- orthorhombic GaInBaO4 (Imma, orthorhombic): MACE-MPA-0 (machine-learned potential) highest zone-centre vibration of the computed cell 586.4 cm⁻¹
- monoclinic In3Y3SeS5 (Cm, monoclinic): r²SCAN highest zone-centre vibration of the computed cell 272.0 cm⁻¹, Poisson's ratio (Hill average) 0.233, longitudinal speed of sound in a polycrystal 3.017 km/s, transverse speed of sound in a polycrystal 1.781 km/s, elastic Debye temperature 194.3 K
- orthorhombic Cu2InTl3Cl4Br4 (Amm2, orthorhombic): PET-OMAD-S (machine-learned potential) highest zone-centre vibration of the computed cell 259.3 cm⁻¹
- monoclinic Pd2K4Te3Se (Cm, monoclinic): MACE-MPA-0 (machine-learned potential) highest zone-centre vibration of the computed cell 187.7 cm⁻¹, energy of mixing from K2PdSe2 and K2PdTe2 in the Cmc21 structure 11.39 meV/atom
- orthorhombic NbTaSbO7F (Amm2, orthorhombic): SevenNet-0+D3(BJ) (machine-learned potential) highest zone-centre vibration of the computed cell 819.9 cm⁻¹
- orthorhombic GaAl5Mn2 (Cmmm, orthorhombic): SevenNet-0 (machine-learned potential) highest zone-centre vibration of the computed cell 369.7 cm⁻¹, energy of mixing from MnAl3 and MnGa3 in the I4/mmm structure -2.605 meV/atom
- SnPb3Se2Te2 (Fmm2): GGA-PBEsol highest zone-centre vibration of the computed cell 116.5 cm⁻¹, energy of mixing from Pb2SeTe and Sn2SeTe in the Pmm2 structure 2.884 meV/atom
- monoclinic Pd3Te2Se2 (Cm, monoclinic): SevenNet-0 (machine-learned potential) highest zone-centre vibration of the computed cell 157.7 cm⁻¹, energy of mixing from Pd3Te4 and Pd3Se4 in the C2/m structure -8.299 meV/atom
- ellisite (Tl3AsS3): GGA-PBEsol highest zone-centre vibration of the computed cell 343.0 cm⁻¹
- tetragonal Cu2ICl (P-4m2, tetragonal): GFN1-xTB (tight binding) highest zone-centre vibration of the computed cell 223.1 cm⁻¹
- orthorhombic Cd2TlRbK2Si2S8 (P222, orthorhombic): SevenNet-l3i5+D3(BJ) (machine-learned potential) highest zone-centre vibration of the computed cell 491.4 cm⁻¹
- monoclinic Sb2Ge2O7 (C2/m, monoclinic): SevenNet-l3i5 (machine-learned potential) highest zone-centre vibration of the computed cell 854.7 cm⁻¹
- rhombohedral MoLi2NaO3F3 (R3, rhombohedral): HSE highest zone-centre vibration of the computed cell 954.5 cm⁻¹, energy of mixing from Na3MoO3F3 and Li3MoO3F3 in the R3 structure -1.188 meV/atom
- monoclinic BiSbGe2O7 (C2, monoclinic): SevenNet-l3i5 (machine-learned potential) highest zone-centre vibration of the computed cell 843.2 cm⁻¹
- rhombohedral ScLuB2O6 (R-3, rhombohedral): GGA-PBEsol highest zone-centre vibration of the computed cell 1228 cm⁻¹, energy of mixing from LuBO3 and ScBO3 in the R-3c structure -2.060 meV/atom
- cubic In4Ir3CoFe4Ti4 (P-43m, cubic): SevenNet-0 (machine-learned potential) highest zone-centre vibration of the computed cell 208.5 cm⁻¹